Computed values

Q: What does PBEsol on HSE06 geometries give for interstitial vanadium (V, which isn't a vacancy) in diamond cubic Si [Fd-3m] (charge 0, spin 5/2, about Td symmetry, nucleus: Si with 4 Si at 2.31 to 2.35 Å, 4.8 Å from the atom with the most spin, mean of 4 alike) (remark: the ground state is unsure)?
A: The spin-up minus spin-down electron count in the atom's Voronoi cell is 0.031 electrons.

Q: What does transition-state theory with Eckart tunneling on ωB97M-V//ωB97X-D3(BJ) give for the gas-phase ligand exchange MoO2I2 + Si2H6 → MoH(O)2I + SiH3SiH2I (remark: not checked against measurements)?
A: The log10(k<sub>∞</sub>/k<sub>coll</sub>) at 100 °C is -20.8, the log10(k<sub>∞</sub>/k<sub>coll</sub>) at 200 °C is -17.6, the log10(k<sub>∞</sub>/k<sub>coll</sub>) at 300 °C is -15.4 and the log10(k<sub>∞</sub>/k<sub>coll</sub>) at 400 °C is -13.9.